{"formula": "bcc molybdenum(100)/δ-NbN(100) interface", "xc": "r2SCAN+rVV10", "work of separation per unit area [J/m^2]": 5.85, "shortest distance across the interface [Å]": 2.12, "contact potential difference V_CPD [eV]": 0.621}
{"formula": "cubic lithium chloride (100)/cubic barium sulfide (100) interface", "xc": "r2SCAN+rVV10", "work of separation per unit area [J/m^2]": 0.341, "shortest distance across the interface [Å]": 2.43, "interface dipole potential [eV]": 0.377}
{"formula": "P-3m1 MgBr2(0001) on I41/amd TiO2(101)", "xc": "r2SCAN+rVV10", "work of separation per unit area [J/m^2]": 0.219, "shortest distance across the interface [Å]": 3.03, "interface dipole potential [eV]": -0.130}
{"formula": "P63mc CdBr2(0001) [4H polytype] on R3c Ag3AsSe3(11-20)", "xc": "r2SCAN+rVV10", "work of separation per unit area [J/m^2]": 0.193, "shortest distance across the interface [Å]": 3.36, "interface dipole potential [eV]": -0.161}
{"formula": "Fm-3m Pd(111) on P42/mnm MoO2(100), fit 2", "xc": "r2SCAN+rVV10", "work of separation per unit area [J/m^2]": 1.58, "shortest distance across the interface [Å]": 1.99, "contact potential difference V_CPD [eV]": -0.954}
{"formula": "CuPd(110) deposited on Mo-terminated molybdenum monocarbide (0001)", "xc": "r2SCAN+rVV10", "interface separation energy [J/m^2]": 4.23, "work of adhesion (limited to the metal's work of cohesion) [J/m^2]": 3.90, "wetting angle θ [degrees]": 0, "film–substrate separation [Å]": 2.24}
{"formula": "cubic strontium fluoride (110)/cubic cobalt chromite (110) interface", "xc": "r2SCAN+rVV10", "work of separation per unit area [J/m^2]": 1.10, "shortest distance across the interface [Å]": 1.98, "interface dipole potential [eV]": -1.64}
{"formula": "P4/nmm SnO(001) on P42/nmc ZrO2(100)", "xc": "r2SCAN+rVV10", "work of separation per unit area [J/m^2]": 0.439, "shortest distance across the interface [Å]": 3.20, "interface dipole potential [eV]": 0.00301}
{"formula": "P63mc AlN(10-10) on R-3m AgScO2(01-12)", "xc": "r2SCAN+rVV10", "work of separation per unit area [J/m^2]": 1.32, "shortest distance across the interface [Å]": 1.81, "interface dipole potential [eV]": 0.295}
{"formula": "tetragonal strontium hydride chloride (001)/cubic germanium(100) interface", "xc": "r2SCAN+rVV10", "work of separation per unit area [J/m^2]": 0.326, "shortest distance across the interface [Å]": 3.57, "interface dipole potential [eV]": 0.532}
{"formula": "cubic barium stannate (100)/tetragonal silver gallium sulfide (101) interface", "xc": "r2SCAN+rVV10", "work of separation per unit area [J/m^2]": 1.07, "shortest distance across the interface [Å]": 1.85, "interface dipole potential [eV]": -1.23}
{"formula": "Pm-3m TaIr3(110) on F-43m ZnS(110)", "xc": "r2SCAN+rVV10", "remark": "this method failed a lab check: work of separation", "work of separation per unit area [J/m^2]": 2.51}